First-principles data

Ta3TeI6Br (space group Cm) was studied in HSE06+D3, where its calculated band gap equals 1.19 eV.
Ta4H3Se2S6 (space group P-6m2) was studied in r2SCAN, where its formation energy equals -1.00 eV/atom.
AlTlTi4C2 (space group P-6m2) was studied in r2SCAN, where its bulk modulus equals 141 GPa.
Within HSE06, BeZn4S5 (space group I-4) is found to have a calculated least direct gap of 3.88 eV.
Within r2SCAN, a (210)-oriented surface of Ti5Ba2O9 (space group P4/mmm) is found to have a surface energy of 1.26 J/m2.
Within r2SCAN0, Hf4PbSr23O32 (space group Cmmm) is found to have a density of 5.56 g/cm³ and an energy above competing phases of 33 meV/atom.
The (114) surface of SrPd2Zn2 (space group I4/mmm) was studied in the study of adsorption in HSE06+D4 (starting from r2SCAN's structures), where its adsorption energy of H by HSE06+D4 equals -0.74 eV, its adsorption energy of CO by HSE06+D4 equals -1.21 eV and its adsorption energy of H less that of CO by HSE06+D4 equals 0.47 eV.
Ga2AuBaGe (space group I4mm) was studied in r2SCAN, where its formation energy equals -0.58 eV/atom.
Within r2SCAN+U, CaMoO3 (space group Pnma) is found to have a density of 5.10 g/cm³ and an energy above competing phases of 6 meV/atom. Experiment gives it a density of 5.171 g/cm³ (perovskite type, X-ray cell volume).
Sc6SbSe5 (space group C2/m) was studied in r2SCAN+rVV10, where its formation energy equals -1.71 eV/atom.
copper tantalum telluride (space group P-43m) was studied in r2SCAN+rVV10, where its shear modulus equals 25 GPa and its Young's modulus equals 62 GPa.
A (103)-oriented surface of PdMoTi2 (space group P4/mmm) was studied in r2SCAN+rVV10, where its work function equals 4.20 eV.
Ta4Ba5O15 (space group P-3m1) was studied in r2SCAN+rVV10, where its depth of the self-trapped hole's level equals 1.96 eV and its hole self-trapping energy equals 0.641 eV.
Within r2SCAN, AuCe2O2 (space group I4/mmm) is found to have a density of 8.39 g/cm³, an energy above competing phases of 3 meV/atom, a cohesive energy of 6.12 eV/atom and a states at Fermi level of 0.58 per eV per atom.
Within r2SCAN+rVV10, Pt2Mg5Sr (space group Immm) is found to have a density of 5.56 g/cm³, an energy above competing phases of 17 meV/atom, a cohesive energy of 3.49 eV/atom and a states at Fermi level of 0.54 per eV per atom.
Sc2NH (space group P3m1) was studied in r2SCAN, where its calculated band gap equals 0.00 eV.